Computed values

- S substituting for Al at the coincidence interface of NiAl(110) with Ta-terminated WC-type TaN(0001), one solute atom per 1.51 nm², matched at 13:20 surface cells, rotated by 16.1°, TaN strained by 1.5% and -0.6%: DFT-r2SCAN (remark: not checked against measurements; an idealized interface, with no sites tried inside the TaN; the host has moments that may be an artifact; the conductor would break within itself first) ΔE<sub>FS</sub> of a substitutional solute, bulk NiAl site to NiAl fracture surface (negative if bound) -2.15 eV
- amorphous InGaO_x (In/Ga = 3/1), O atom (bonded to 3 In; 2.41 Å from the defect) at interstitial H (charge -1; as a hydroxyl; nearest metals In at 2.7 Å, In at 2.7 Å, In at 2.7 Å, In at 2.8 Å and In at 2.9 Å): LAK on r2SCAN geometries (remark: such values missed their lab check; a learned potential made the glass; it may ionize in a larger cell; metals trap two of the electrons, and in HSE06 such forms are almost never as stable as charge +1) ¹⁷O quadrupolar coupling constant C_Q 4.36 MHz
- restructured variant of non-crystalline Si<sub>3</sub>N<sub>4</sub> carrying both NH and F, recoil ejection of SiF from the surface, SiF with 3 Si-N bonds to the surface given 16.52 eV of translational energy straight out along the normal, its Si starting 1.49 Å under the highest atom, single run in a 1.16 nm² cell at 0 K: r2SCAN molecular dynamics (remark: a learned potential made the glass) increase in potential energy at t = 6.61 fs 2.29 eV, increase in potential energy at t = 13.58 fs 6.07 eV, increase in potential energy at t = 22.93 fs 9.49 eV, increase in potential energy at t = 33.41 fs 10.89 eV, increase in potential energy at t = 46.91 fs 11.20 eV, increase in potential energy at t = 63.41 fs 11.71 eV
- magnesium- and titanium-codoped wurtzite GaN, with 16.7% and 16.7% of cation sites occupied, respectively, zero external stress, random alloy modelled by one Ga<sub>32</sub>Mg<sub>8</sub>Ti<sub>8</sub>N<sub>48</sub> SQS: DFT (LDA) (remark: not checked against measurements) cell parameter a 3.203 Å, cell parameter c 5.137 Å
- hydroxylated monoclinic HfO2(-111), with 2.3 terminal OH and 2.3 bridging OH per nm², O atom (in C4H13HfN2O; bonded to H and Hf) of the adsorbed product of the step O-Hf(NMe2)3* + H2O → O-Hf(NMe2)2(OH)* + HNMe2 (earlier: Hf(NMe2)4 binds at O-H and loses NMe2 as HNMe2), coverage 0.76 per nm²: HSE06 ΔSCF on r2SCAN+rVV10 geometries (remark: not checked against measurements; the product may have lower forms) ΔE<sub>B</sub>(O 1s) relative to O bound to 2 H in H<sub>2</sub>O(g) -3.24 eV
- substitutional W at the Ni site 0.3 Å below the Ni/Si-terminated NiSi(111) surface, indexed with b < a < c, W off-site after relaxation: RPBE on rescaled rev-vdW-DF2 geometries (remark: the same calculation in rev-vdW-DF2 missed its lab check on pure metals) substitution energy ΔE<sub>sub</sub> (W source: solid W, Ni sink: bulk ferromagnetic Ni) 1.77 eV, energy change on moving the impurity to this site from an equivalent site 4.0 Å below the surface -0.02 eV
- Si<sub>3</sub>H<sub>8</sub>* + Cl* → SiH<sub>3</sub>SiH<sub>2</sub>SiH<sub>2</sub>* + HCl* on the Si-terminated (10-11) surface of hexagonal MoSi<sub>2</sub>: harmonic transition-state theory on optB88-vdW//rev-vdW-DF2 (remark: the same calculation in rev-vdW-DF2 missed its lab check on barriers; a bond is so stretched that an adsorbate may be little more than its pieces; a lower path, on which other bonds change too, may exist) log10 of the reverse reaction rate per site in s⁻¹ at unit coverages and 300 °C 1.6
- InCl(NH<sub>2</sub>)⁺ formation from gas-phase InCl<sub>2</sub>(NH<sub>2</sub>) (e⁻ + InCl<sub>2</sub>(NH<sub>2</sub>) → InCl(NH<sub>2</sub>)⁺ + Cl + 2e⁻): ωB97M-V//ωB97X-D3(BJ) (remark: not checked against measurements) thermochemical reaction threshold ΔE(0 K) 11.29 eV
- HiPr-amd adsorbed on Co/Si-terminated CoSi(100), HiPr-amd: N,N'-diisopropylacetamidine: detailed balance with unit sticking on rev-vdW-DF2 (remark: this method missed its lab check on binding energies) log10 of the desorption rate constant in s⁻¹ at 200 °C 0.2, log10 of the desorption rate constant in s⁻¹ at 300 °C 3.7, log10 of the desorption rate constant in s⁻¹ at 400 °C 6.2
- the gas-phase dissociative ionization e⁻ + TaCl4(NMe2) → TaCl3(NMe2) + Cl⁺ + 2 e⁻: ωB97M-V//ωB97X-D3(BJ) (remark: not checked against measurements) thermochemical reaction threshold ΔE(0 K) 16.70 eV
- amorphous hydrogenated silicon carbonitride (a-SiCN:H) containing 39 at.% hydrogen (Si<sub>36</sub>N<sub>22</sub>C<sub>28</sub>H<sub>54</sub> model), one HF molecule, at the saddle point for passage through one cell's bottleneck, whose centre lies 2.38 Å from the closest atom of the undistorted glass network, closest approach 1.96 Å between H and H: r2SCAN+rVV10 (remark: the glass is a bond-switching model; for the intact gas, which may also react with the glass; the barrier is only a lower bound for its path; the top is approximate, as no saddle converged) highest harmonic frequency from the guest-only partial Hessian 3950 cm-1, 2nd highest harmonic eigenfrequency of the guest with the glass immobilised 280 cm-1, harmonic vibrational frequency of the guest's 3rd highest mode with the glass atoms frozen 170 cm-1, harmonic vibrational frequency of the guest's 4th highest mode with the glass atoms frozen 110 cm-1, harmonic vibrational frequency of the guest's 5th highest mode with the glass atoms frozen 70 cm-1
- peroxide-type STH defect (q = +2) in a-InGaZnO (In/Ga/Zn = 2/1/2), on atoms within a few Å of an O site at the top of the valence band, originally bonded to Ga at 1.90 Å, Zn at 1.94 Å, Zn at 2.04 Å, In at 2.11 Å, Fermi level at the conduction band minimum, against the perfect film: DFT-HSE06 (remark: a learned potential made the glass; not checked against measurements, and a related check on crystals missed; one site in one model; includes a lasting rearrangement of the glass) formation energy of the defect in the +2 charge state 3.22 eV
- Cu on Se's site in free-standing monolayer 2H-MoSe2: DFT-HSE06 (remark: such sites, shapes and spins missed their lab check) M<sub>tot</sub> (spin only, q = +1) 0.0 μ_B, d<sub>min</sub>(Cu–Mo) in charge state +1 2.66 Å, Bader charge of Cu for the defect in charge state +1 0.10 e, M<sub>tot</sub> (spin only, q = 0) 1 μ_B, d<sub>min</sub>(Cu–Mo) in charge state 0 2.63 Å, Bader charge of Cu for the defect in charge state 0 0.07 e
- breaking of the Si-Ge bond in a cluster model of SiGe, SiH<sub>2</sub>(GeH<sub>3</sub>)-GeH<sub>3</sub>, on reaction with HF in the aqueous phase, 3 additional explicit H₂O, etchant at 1 mol L⁻¹, associative reaction path: LC-ωPBE-D3(BJ)/SMD//B3LYP-D4 (remark: this method missed its lab check; the change with temperature is unreliable; ωB97M-V's barriers for Ge and SiGe are far above those from measured etch rates) log10 of the reaction rate per bond in 1/s from the Eyring equation at 80 °C with 1 M etchant -3.8
- C on Si's site near the interface of SiO2 on the polar faces of 4H-SiC, 3.2 Å into the 4H-SiC from interface 1, the Si face, (0001), of 4H-SiC against SiO2, at a site bonded to 4 C: HISS (remark: one site in one model; the same calculation in HSE06 missed its lab check) effective correlation energy U (negative for negative-U behavior), charge state 0 3.79 eV
- amorphous In-Zn oxide (In:Zn = 2:1), O atom (bonded to 4 In; 2.82 Å from the defect) at an O vacancy holding one H (charge -1; as H on metal; the missing O was bonded to 3 In; nearest metals In at 1.5 Å, In at 2.1 Å, In at 2.4 Å, Zn at 2.4 Å and In at 3.6 Å): DFT-r2SCAN (remark: not checked against measurements; a learned potential made the glass; it may ionize in a larger cell; metals trap two of the electrons, and in HSE06 such forms are almost never as stable as charge +1; includes a lasting rearrangement of the glass; without the cell's charged background, about 0.2 eV higher per unit of positive charge; with the core hole its sign may differ) initial-state O 1s binding energy relative to the average for oxygen in the defect-free film -0.27 eV, initial-state O 1s core-level binding energy shift relative to the same atom in the defect-free structure -0.40 eV